With r2SCAN, we obtain for K3H (P-3m1) an intrinsic resistivity at 300 K of 12 μΩ-cm.
With PBEsol, we obtain for MAX-phase Ti2GeC an intrinsic resistivity at 300 K of 16 μΩ-cm. Experimentally, Ti2GeC (P63/mmc) has a resistivity of 30 μΩ cm (211 MAX phase, 300 K).
Calculations on LaNiAl4 (Cmcm) with r2SCAN yield an intrinsic resistivity at 300 K of 24 μΩ-cm.
Calculations on LiLaPbSi (Cmcm) with PBEsol yield an intrinsic resistivity at 300 K of 25 μΩ-cm.
With r2SCAN, we obtain for RbPd2As2 (Cmcm) an intrinsic resistivity at 300 K of 51 μΩ-cm.
With r2SCAN, we obtain for SrNi2B2N (I4/mmm) an intrinsic resistivity at 300 K of 37 μΩ-cm.
Calculations on Pt5InSi (P4/mmm) with r2SCAN yield an intrinsic resistivity at 300 K of 16 μΩ-cm.
With r2SCAN, we obtain for Y2PS (R-3m) an intrinsic resistivity at 300 K of 15 μΩ-cm.
With r2SCAN, we obtain for BaRuP (P4/nmm) an intrinsic resistivity at 300 K of 47 μΩ-cm.
Calculations on YAl2C2 (P-3m1) with PBEsol yield an intrinsic resistivity at 300 K of 12 μΩ-cm.
With r2SCAN, we obtain for Sr3Cu4 (R-3m) an intrinsic resistivity at 300 K of 11 μΩ-cm.
Calculations on epsilon-NiIn (P6/mmm) with r2SCAN yield an intrinsic resistivity at 300 K of 8 μΩ-cm.
With r2SCAN, we obtain for La2Ni2Zn (Immm) an intrinsic resistivity at 300 K of 79 μΩ-cm.
With r2SCAN, we obtain for LuAu2In (Fm-3m) an intrinsic resistivity at 300 K of 18 μΩ-cm.
Calculations on Ni2InSb (P-6m2) with r2SCAN yield an intrinsic resistivity at 300 K of 8 μΩ-cm.
Calculations on Sr2IrH6 (Fm-3m) with r2SCAN yield an intrinsic resistivity at 300 K of 21 μΩ-cm.